## bare Mo(110), C atom (in CH3; bonded to 3 H, and to 3 Mo of the surface) of reacted AlMe2(OiPr) (split into C4H10AlO (on Mo) and CH3 (on Mo)), coverage 0.89 per nm²
r2SCAN ΔSCF on r2SCAN+rVV10 geometries results
remark: not checked against measurements; other products may be lower
core-level C 1s binding-energy shift (relative to C bonded to 3 H and Al in gaseous AlMe2(OiPr), after adding the adsorbate-free surface's work function): -0.64 eV
initial-state part of the C 1s shift (relative to C bonded to 3 H and Al in gaseous AlMe2(OiPr), after adding the adsorbate-free surface's work function): 2.56 eV
final-state (screening) part of the C 1s shift (relative to C bonded to 3 H and Al in gaseous AlMe2(OiPr), after adding the adsorbate-free surface's work function): -3.20 eV

## reaction Ru(dmbd)(CO)3* + O* → Ru(CO)3* + CH3C(CH2)C(CH2)(CH3)O* on Ru(0001), dmbd: 2,3-dimethylbutadiene
rev-vdW-DF2 results
remark: this method missed its lab check; a ligand is bound by another atom than usual; only an estimate, as no saddle converged
activation barrier from the separately adsorbed reactants: 2.30 eV

## interstitial H near the interface of Hf0.5Zr0.5O2/SiO2 on Si(001), 6.5 Å into the Si from interface 1, the upper (001) face of Si against SiO2, bonded to 2 Si at charge +1, bonded to 1 Si at charge -1
r2SCAN results
remark: one site in one model; a metastable level in HSE06; its depth differs with its charge; the same calculation in HSE06 missed its lab check
transition level above valence band of Si (+1/0): 0.60 eV

## a-HfAl$_{2}$O$_{5}$, one H2O molecule, diffusion bottleneck in a single cell, its center 1.73 Å from the closest atom of the guest-free glass, closest contact d(H–O) = 1.30 Å
transition-state theory on r2SCAN+rVV10 results
remark: not checked against measurements; a learned potential made the glass; for the intact gas, which may also react with the glass; uncertain by an order of magnitude or more; a real film may be far more permeable
log10 of the permeability in mol/(m s Pa) (that cell's, dilute gas, 200 °C): -31.2
log10 of the permeability in mol/(m s Pa) (that cell's, dilute gas, 400 °C): -26.8

## the gas-phase dissociation ZrF3(OH)⁺ → ZrF3⁺ + OH
ωB97M-V//ωB97X-D3(BJ) results
remark: not checked against measurements
dissociation energy at 0 K: 1.63 eV

## gaseous SnMe(OH)2, name: dihydroxo(methyl)tin
ωB97M-V//ωB97X-D3(BJ) results
change in the cation's energy on relaxing from the neutral's geometry: -1.05 eV
change in the anion's energy on relaxing from the neutral's geometry: -0.60 eV

## gas-phase dissociative ionization e⁻ + V(NMe2) → V + NMe2⁺ + 2 e⁻
PBE0-D3(BJ)//ωB97X-D3(BJ) results
remark: not checked against measurements; a ground state's spin is unsure; the ion is taken intact, though it has a lower isomer
thermochemical threshold energy at 0 K: 11.99 eV

## amorphous AlOF, reaction Al* + 3 F* + SiI4(g) → Al vacancy + AlF2I(g) + SiFI3(g) at a top Al atom (originally bonded to 4 F and 2 O), rebuilt surface geometry, in-plane cell area 1.39 nm²
RPBE//r2SCAN+rVV10 results
remark: r2SCAN+rVV10 missed its lab check on which materials etch; one site of one small amorphous model
overall reaction energy per atom removed: 2.83 eV

## gaseous AlCl2(NHtBu), name: (tert-butylamido)dichloroaluminium
binary-encounter-Bethe (BEB) theory on Hartree-Fock orbitals with an ωB97M-V threshold results
remark: not checked against measurements
total electron-impact ionization cross section at 10 eV: 0.106 Å²
total electron-impact ionization cross section at 12 eV: 0.392 Å²
total electron-impact ionization cross section at 15 eV: 2.04 Å²
total electron-impact ionization cross section at 20 eV: 6.86 Å²
total electron-impact ionization cross section at 30 eV: 13.8 Å²
total electron-impact ionization cross section at 50 eV: 19.7 Å²

## Zr-substituted anatase TiO$_{2}$ (1 Zr on Ti sites per 8 formula units), (001) film at -2% biaxial strain, space group P2, the ideal anatase cell's axes a ≤ b
LDA results
remark: the same calculation in PBEsol on the r2SCAN+rVV10 structure missed its lab check; its symmetry isn't settled
optical permittivity along a: 6.50
optical permittivity along b: 6.50
optical permittivity along c: 5.84

## fragmentation of surface-bound SiI into adsorbed I and Si atoms on the Ni-terminated (100) facet of δ-Ni$_{2}$Si (Miller indices for b < a < c)
rev-vdW-DF2 results
Si-I distance in the transition state (breaking bond): 3.75 Å
magnitude of the transition state's imaginary frequency (rigid slab): 34 cm-1
net Bader charge on the adsorbate in the transition state: 0.21 e
zero-point correction to the forward barrier: 0.00 eV

## one Cr atom on free-standing monolayer 1H-MoSe2 with O in place of one Se of the upper face
r2SCAN+rVV10 results
remark: not checked against measurements; assumes that the spin changes freely
barrier to pass through the sheet from where it lands (from above): 2.15 eV
barrier to pass through the sheet from where it lands (from below): 1.87 eV